Simulation summary

Within r2SCAN, an In atom (bonded to 6 O; 3.63 Å from the defect) at an O vacancy holding two H (charge 0; as two H on metals; the missing O was bonded to 1 In and 2 Zn; nearest metals Zn at 1.9 Å, In at 2.1 Å, Zn at 2.1 Å, Zn at 2.8 Å and Zn at 3.0 Å) in amorphous multicomponent oxide with In, Ga and Zn cations in a mole ratio of 5:1:6 (remark: such values missed their lab check, which had only other elements; a learned potential made the glass; includes a lasting rearrangement of the glass) is found to have a quadrupole coupling C_Q of ¹¹⁵In of -101 MHz and a field-gradient asymmetry η of 0.63.
A surface O atom (bonded to 2 Al, and to Co of the adsorbate; accepting an H bond from O; 0.1 Å below the adsorbate-free surface's top heavy atom) beside the adsorbed product of the step O-H* + CoCp(CO)2 → O-Co(CO)2* + CpH on hydroxylated α-Al2O3(0001), with 15.3 bridging OH per nm² (coverage 0.73 per nm²) was studied in HSE06 ΔSCF on r2SCAN+rVV10 geometries (remark: its lab check passed, but had no case like this; the product may have lower forms), where its core-level O 1s binding energy (from the vacuum level of the adsorbate-free surface, calibrated to one measured line) equals 533.47 eV and its core-level O 1s binding-energy shift (relative to the substrate's own line) equals -0.69 eV.
Within HISS, the Al<sub>Hf</sub>–Al<sub>Hf</sub> pair in baddeleyite-type HfO<sub>2</sub> (net spin 1 μB at charge -1 and 0 μB at charge -2, in a metastable form at charge -2) (remark: one charge is never the lowest (negative U); one vibration describes it poorly; such values missed their lab check) is found to have a Huang Rhys factor (charge -1, from the geometry of charge -2) of 33, an effective phonon energy (charge -1, along the -1/-2 configuration coordinate) of 42 meV, a Huang Rhys factor (charge -2, from the geometry of charge -1) of 39, an effective phonon energy (charge -2, along the -1/-2 configuration coordinate) of 51 meV and an emission width at 0 K (electron capture at charge -1) of 0.50 eV.
Within harmonic transition-state theory on r2SCAN+rVV10//rev-vdW-DF2, the reaction Ru(CH2CHCHCH2)(PhEt)* → Ru(CH2CHCHCH2)* + PhEt* on Ru(0001) precovered with 5.0 O per nm² (1.59 nm² cell, PhEt: ethylbenzene) (remark: the same calculation in rev-vdW-DF2 missed its lab check on clean surfaces' barriers; a pose with a barely broken bond is lower; an adsorbed state may be short-lived; may be too fast, as any rise to the separated fragments isn't counted) is found to have a log10 of the forward rate constant in s⁻¹ (200 °C) of 10.7, a log10 of the forward rate constant in s⁻¹ (300 °C) of 11.1 and a log10 of the forward rate constant in s⁻¹ (400 °C) of 11.4.
Within DD-RSH-CAM, interstitial Ag in AlSb (space group F-43m) (remark: a lower state may be missing; this method missed its lab check) is found to have a highest stable charge of 1 e.
Within r2SCAN, Pd migration by the vacancy mechanism in TaC (space group Fm-3m) (on C's site, paired with a vacancy of C) (remark: not checked against measurements) is found to have a solute-vacancy binding energy (positive if they attract) of 0.11 eV.
Within r2SCAN, the F-43m phase of ZnTe with Na-for-Zn substitution at 6.25% of the Zn positions (doping level 1.1×10²¹ cm⁻³) (periodic array of neutral dopants, at the undoped r2SCAN+rVV10 lattice, no spin-orbit coupling) (remark: not checked against measurements) is found to have a Fermi level below the valence band edge of 0.213 eV and a Fermi level below the conduction band edge of 2.117 eV.
Within PBEsol, the band of the antisymmetric deformation of GeH3 bonded to Ge (2 modes per cell) at the reacting site after the step GeH4(g) → GeH3* + H* (at two bonded surface atoms (bare Ge and bare Ge)) on (110)-oriented silicon with hydrogen surface termination outside the reaction site (1.3 nm² cell) (remark: not checked against measurements; the product may have lower forms; rough, from few k-points) is found to have an infrared intensity (per cell, summed over both in-plane directions) of 140 km/mol.
Within rev-vdW-DF2, the transition state for diffusion of N into the Al-terminated NiAl(100) surface (1.5 N atoms/nm², between its most stable site up to 2.15 Å deep and that 2.15 to 4.3 Å deep) (remark: run without spin, though it may be magnetic) is found to have a height of N above the clean surface's top atoms of -3.44 Å, a distance from N to the nearest Al of 1.82 Å, a distance from N to the nearest Ni of 1.88 Å and a Bader charge of N of -1.78 e.
An O atom (bonded to 4 In; 3.65 Å from the defect) at interstitial H (charge -1; as a hydroxyl; nearest metals Zn at 2.6 Å, In at 2.7 Å, In at 3.0 Å, In at 3.1 Å and In at 3.1 Å) in amorphous In-Ga-Zn oxide (In:Ga:Zn = 2:1:1) was studied in r2SCAN (remark: not checked against measurements; a learned potential made the glass; metals trap two of the electrons, and in HSE06 such forms are almost never as stable as charge +1; includes a lasting rearrangement of the glass; without the cell's charged background, about 0.2 eV higher per unit of positive charge; with the core hole its sign may differ), where its initial-state O 1s binding-energy shift (relative to its element's mean in the defect-free film) equals 0.03 eV and its initial-state O 1s binding-energy shift (relative to the same atom without the defect) equals -0.01 eV.
Ti-for-Mo substitution at the (114)[1-10] symmetric tilt grain boundary in MoSi<sub>2</sub> with the C11b structure (one solute atom per 0.81 nm²) was studied in r2SCAN (remark: not checked against measurements), where its segregation energy from a substitutional site in bulk MoSi2 (negative if bound) (most stable site) equals -0.69 eV.
Within r2SCAN+rVV10, the reaction NH3(g) + CH3* → NH2* + CH4(g) (exchange with a surface group; the molecule's H atom bonds to the surface group's C atom, and the rest of the molecule stays on the surface) at a surface Ga atom on otherwise adsorbate-free GaN(10-10) surface (a neighbouring N bears H, 1.32 nm² cell) (remark: the saddle covers only a later part of the step) is found to have a H-C distance at the transition state (a bond that the reaction forms) of 1.32 Å, a N-H distance at the transition state (a bond that the reaction breaks) of 1.45 Å, a Ga-C distance at the transition state (a bond that the reaction breaks) of 3.85 Å and a lower bound on the transition state's imaginary frequency of 1113 cm-1.
layered hexagonal (held flat) Al0.75Sc0.25N with Hf on 6.25% of the cation sites and compensating vacancies on 2.08% of the cation sites (clamped to the wurtzite phase's (0001) plane at +1% biaxial strain, one quasi-random Al32Sc12Hf3N48 cell) was studied in r2SCAN+rVV10, where its volume per cation site equals 21.05 Å³, its c/a ratio equals 1.345 and its mean in-plane stress (positive if tensile) equals -15.6 GPa.
Within optB86b-vdW, a bilayer of GaSe-type In2SeTe (Se-In-In-Te from the bottom) midway between AbbA BccB and AbbA CaaC stacking (sites lettered from the bottom, anions in capitals) (remark: not checked against measurements) is found to have an electrostatic potential step (vacuum above minus below) of 521.5 mV.
Within harmonic transition-state theory on RPBE//rev-vdW-DF2, the reaction Hf(NH3)CpCl* → Hf(NH2)CpCl* + H* on Hf/N-terminated HfN(100) (remark: the barrier may be too low, as DFT didn't follow the whole path) is found to have a log10 of the forward rate constant in s⁻¹ (200 °C) of 7.4, a log10 of the forward rate constant in s⁻¹ (300 °C) of 8.4, a log10 of the forward rate constant in s⁻¹ (400 °C) of 9.1 and a log10 of the backward rate constant in s⁻¹ (300 °C, per site at unit coverages) of -8.3.
O<sub>3</sub>* on Ir(211) at an acac precoverage of 1.6 nm⁻² (1.82 nm² cell, acac: acetylacetonate) was studied in optB88-vdW//rev-vdW-DF2 (remark: the same calculation in rev-vdW-DF2 missed its lab check on clean surfaces; includes a transfer of charge that depends on the cell, and is probably overstated; an adsorbed state may be short-lived; only a state on top of the layer, and a chemisorbed one may have been missed; it may split as it lands; the layer has a lower arrangement that the search missed; the search may have missed a lower arrangement of the layer), where its adsorption energy (negative if bound) equals -0.92 eV.